crystal  system  functional  remark  ΔE_TS (vs. separated reactants) [eV]
a-SiO2 with a surface OH coverage of 4.1 per nm²  reaction O-H* + GaCl3 → O-GaCl2* + HCl, slab cell with a surface area of 1.45 nm²  optB88-vdW//r2SCAN+rVV10  r2SCAN+rVV10 missed its lab check on barriers; one patch of a glass that a learned potential made; the reference surface relaxed to a lower form; the slab has a lower form  -0.45